First-principles data

Task: estimate the r²SCAN+rVV10 shifted to the HSE06 gap result for EuI2 (space group Pnma).
Answer: long-wavelength refractive index 1.95, electronic dielectric constant 3.81, real refractive index (589 nm) 2.01, static electronic birefringence 0.021, optical anisotropy Δn (589 nm) 0.025 and Abbe's number 21

Q: What does r²SCAN+U give for monoclinic LiFeWO<sub>4</sub>Cl (space group P2<sub>1</sub>/m)?
A: The c-axis hole effective mass is 3.5 m₀.

Task: estimate the r2SCAN result for tetragonal NbW<sub>4</sub>Ir<sub>5</sub> (space group P4/mmm).
Answer: N(E<sub>F</sub>) 0.48 per eV per atom

Task: estimate the r²SCAN shifted to the HSE06 gap result for ordered Rb0.25K0.5Li0.25Pb (space group Cmcm).
Answer: refractive index n<sub>a</sub> at 589 nm 3.49, b-axis refractive index at 589 nm 4.78 and refractive index n<sub>c</sub> at 589 nm 3.88